When Ru<sub>19</sub>Ce<sub>5</sub>P<sub>12</sub> [P-62m] is calculated with r²SCAN, the avg. Bader charge (Ce) is 1.54 e, the avg. Bader charge (Ru) is -0.15 e and the avg. Bader charge (P) is -0.41 e.
When In<sub>2</sub>PtHf<sub>6</sub> [P-62m] is calculated with r²SCAN, the avg. Bader charge (Hf) is 0.95 e, the avg. Bader charge (Pt) is -2.66 e and the avg. Bader charge (In) is -1.51 e.
When ZrPuNa<sub>2</sub>Te<sub>4</sub> [P2/m] is calculated with r²SCAN+rVV10, the avg. Bader charge (Na) is 0.85 e, the avg. Bader charge (Pu) is 1.50 e, the avg. Bader charge (Zr) is 1.71 e and the avg. Bader charge (Te) is -1.23 e.
We ran r²SCAN on W<sub>2</sub>InCuO<sub>8</sub> [C2/c] and found that its avg. Bader charge (Cu) is 1.00 e, its avg. Bader charge (In) is 2.07 e, its avg. Bader charge (W) is 3.06 e and its avg. Bader charge (O) is -1.15 e.
When C<sub>20</sub>H<sub>36</sub>N<sub>4</sub>O<sub>4</sub>P<sub>2</sub>S<sub>4</sub> [P-1] is calculated with r²SCAN+rVV10, the avg. Bader charge (C) is 0.19 e, the avg. Bader charge (H) is 0.08 e, the avg. Bader charge (P) is 3.33 e, the avg. Bader charge (O) is -1.36 e, the avg. Bader charge (N) is -1.46 e and the avg. Bader charge (S) is -0.53 e.
When TaBr<sub>4</sub>F<sub>6</sub> [P2<sub>1</sub>/c] is calculated with r²SCAN+rVV10, the avg. Bader charge (Ta) is 3.28 e, the avg. Bader charge (Br) is 0.23 e and the avg. Bader charge (F) is -0.70 e.
We ran r²SCAN on CuSO<sub>4</sub> [Pnma] and found that its avg. Bader charge (Cu) is 1.36 e, its avg. Bader charge (S) is 4.08 e and its avg. Bader charge (O) is -1.36 e.
When ZnMg<sub>2</sub>O<sub>3</sub> [Cmc2<sub>1</sub>] is calculated with r²SCAN, the avg. Bader charge (Mg) is 1.73 e, the avg. Bader charge (Zn) is 1.25 e and the avg. Bader charge (O) is -1.57 e.
We ran r²SCAN on Mn4Co8Ga3Si [R-3m] and found that its avg. Bader charge (Mn) is 0.55 e, its avg. Bader charge (Co) is -0.38 e, its avg. Bader charge (Ga) is 0.21 e and its avg. Bader charge (Si) is 0.16 e.
When Ni<sub>3</sub>Si<sub>2</sub> [Pnma] is calculated with r²SCAN, the avg. Bader charge (Ni) is -0.34 e and the avg. Bader charge (Si) is 0.51 e.
When Hg<sub>2</sub>LiRbBr<sub>6</sub> [P1] is calculated with r²SCAN+rVV10, the avg. Bader charge (Rb) is 0.86 e, the avg. Bader charge (Li) is 0.91 e, the avg. Bader charge (Hg) is 0.72 e and the avg. Bader charge (Br) is -0.54 e.
When Y3Ag2Au [P-3m1] is calculated with r²SCAN, the avg. Bader charge (Y) is 1.64 e, the avg. Bader charge (Ag) is -1.44 e and the avg. Bader charge (Au) is -2.05 e.
We ran r²SCAN+rVV10 on La<sub>7</sub>BBr<sub>12</sub> [R-3] and found that its avg. Bader charge (La) is 1.60 e, its avg. Bader charge (B) is -2.31 e and its avg. Bader charge (Br) is -0.74 e.
We ran r²SCAN on InNi<sub>4</sub>La<sub>2</sub>As<sub>3</sub> [P-4m2] and found that its avg. Bader charge (La) is 1.54 e, its avg. Bader charge (Ni) is -0.24 e, its avg. Bader charge (In) is 0.20 e and its avg. Bader charge (As) is -0.76 e.
When Tl2Sn2S3 [C2/c] is calculated with r²SCAN+rVV10, the avg. Bader charge (Tl) is 0.54 e, the avg. Bader charge (Sn) is 0.98 e and the avg. Bader charge (S) is -1.01 e.
We ran r²SCAN on Ba2Pd3Ga2 [C2/m] and found that its avg. Bader charge (Ba) is 1.17 e, its avg. Bader charge (Pd) is -0.79 e and its avg. Bader charge (Ga) is 0.03 e.